DFT results

We ran r2SCAN+rVV10 on CuZn₁₀Mn₁₃Te₂₄ (space group C222) and found that its E_form is -0.50 eV atom⁻¹.
We ran r2SCAN on Ca3InO (space group Pm-3m) and found that its mean atomic volume is 23.0 Å^3/atom.
We ran r2SCAN+rVV10 on Ba₂CaSb₂ (space group Pnma) and found that its crystallographic density D_x is 4.86 g/cm^3, its ΔE vs. competing phases is 5 meV/atom and its cohesive energy E_c is 3.74 eV atom⁻¹.
We ran r2SCAN on SrInGaAs₂ (space group P6₃mc) and found that its shear modulus μ is 36 GPa and its modulus of elasticity is 89 GPa.
We ran r2SCAN on LiNdTe₅Se (space group P2₁/m) and found that its degree of current spin polarization (negative when minority-spin dominated) is 0.00 %, its ħω_p (minimum over directions) is 0.17 eV, its maximum plasma frequency over all directions is 8.82 eV, its resistivity × mean free path (ρλ) is 14.6 10⁻¹⁶ Ω m², its resistivity–mean free path product along the most favorable axis is 9.5 10⁻¹⁶ Ω m² and its rms Fermi velocity is 14.09 10⁵ m/s.
We ran r2SCAN on TaReSi₄ (space group P4/mmm) and found that its crystallographic density D_x is 9.73 g/cm^3, its ΔE vs. competing phases is 76 meV/atom, its cohesive energy E_c is 6.00 eV atom⁻¹ and its electronic DOS g(E_F) is 0.22 per eV per atom.
We ran PBEsol on HfTa₆Al (space group Pm3̄) and found that its magnetic moment is 0.00 μ_B/atom.
We ran r2SCAN on CaGeSi4 (space group P-3m1) and found that its light transmittance τ_v of a layer of thickness 10 nm under daylight illumination is 29 %, its localized surface plasmon resonance quality factor −ε_1/ε_2 at 250 nm is 0.70, its reflectance at 250 nm is 63 % and its reflectance difference between polarizations at 250 nm is 11 points.